When (CH3)2NNH2* dissociation to CH3N(CH2)NH2* + H* at the (0001) surface of ruthenium is calculated with rev-vdW-DF2, the length of the breaking C-H bond in the transition state is 1.45 angstrom, the rigid-slab imaginary frequency at the first-order saddle point, given as a positive number is 942 cm^-1, the q_Bader(ads) at the TS is 0.02 e and the ZPE correction to the forward barrier is -0.16 eV.